Formula; Case; Theory; Remark; net areal density of Rh atoms added per cycle at 400 °C [atoms/nm²]
thermal ALD of Rh on Rh(211) using CpRh(C2H4)2 followed by N2H4; doses: 10 Pa for 2 s then 100 Pa for 10 s, with 5 s purges; a mean-field microkinetic model on rev-vdW-DF2 (worse than guessing on published processes); "this model missed its lab check; every site acts as a step edge in the model; the precursor already loosens a ligand as it lands; the model has no sink for the precursor's carbon, so any that stays limits growth; self-limited growth"; 1.7